Simulation summary

* B2 CuZr: GGA-PBEsol energy of formation -0.1 eV per atom
* orthorhombic GeSi₃Ta₄ (Pmmm): PET-OMAD-S (machine-learned potential) energy of formation -0.2 eV per atom